{"compound": "Sc4InAl", "space_group": "P-6m2", "system": "(11-20) surface, 4.9 Å film", "method": "MACE-MPA-0 (machine-learned potential)", "surface formation energy [J/m²]": 0.96}
{"compound": "orthorhombic CsBi2F7(100) surface", "space_group": "Cmmm", "system": "slab thickness = 10.9 Å", "method": "HSE06", "surface formation energy [J/m²]": 0.22}
{"compound": "tetragonal Hf5Te4", "space_group": "I4/m", "system": "Ir-for-Hf substitution (Ir_Hf) (13-fold site), 1 out of 15", "method": "PBEsol", "unit-cell edge length a [Å]": 10.57, "unit-cell edge length c [Å]": 3.752, "average distance from the dopant site to its 13 nearest neighbors [Å]": 3.204, "change in average atomic volume [%]": -0.145}
{"compound": "trigonal Ba2H3I", "space_group": "P-3m1", "system": "neutral I-site vacancy (V_I), supercell of 24 atoms", "method": "r2SCAN", "average outward movement of the atoms coordinating the defect site [Å]": -0.005, "largest displacement of a host atom [Å]": 0.024}
{"compound": "AgNCO", "space_group": "P21/m", "system": "Re substituting for Ag, 1 in 8", "method": "PBEsol", "remark": "doubtful: it includes the strain energy of another functional's geometry", "substitution energy [eV]": 3.99}
{"compound": "RbLiWO4", "space_group": "I-4", "system": "(100) surface, 8.6 Å film", "method": "MACE-MPA-0 (machine-learned potential)", "surface formation energy [J/m²]": 0.38}
{"compound": "YZrBi", "space_group": "I4/mmm", "method": "r2SCAN", "formation energy per atom [eV atom⁻¹]": -0.70}
{"compound": "monoclinic Li3LuBr6", "space_group": "C2", "system": "neutral Lu-site vacancy (V_Lu), supercell of 50 atoms", "method": "r2SCAN", "average outward movement of the atoms coordinating the defect site [Å]": -0.218, "largest displacement of a host atom [Å]": 0.752}
{"compound": "orthorhombic In3Ga2AlAs6", "space_group": "Pmm2", "system": "neutral Ga-site vacancy (V_Ga), supercell of 24 atoms", "method": "r2SCAN+SOC", "calculated largest spacing between adjacent energy levels near the Fermi level [eV]": 0.354, "calculated ε(lowest unoccupied) − ε(highest occupied) [eV]": 0.000}
{"compound": "cubic Sc5CuS8", "space_group": "F-43m", "method": "HSE06", "V/N [Å³ per atom]": 21.3}
{"compound": "triclinic Sn2GeSi2", "space_group": "P-1", "method": "PBEsol", "DOS within ~0.4 eV of E_F [states/eV per atom]": 0.107}
{"compound": "monoclinic Cd2HgTe3(010) surface", "space_group": "Cc", "system": "slab thickness = 20.7 Å", "method": "r2SCAN", "electron affinity χ [eV]": 4.38}